DFT results

## gas-phase insertion pathway from In(CH₃)₃ + SiF₂ to In(SiF₂CH₃)(CH₃)₂
ωB97X-D3(BJ) results
net atomic charge of In in the product from Hirshfeld population analysis: 0.51 e
net atomic charge of Si in the product from Hirshfeld population analysis: 0.34 e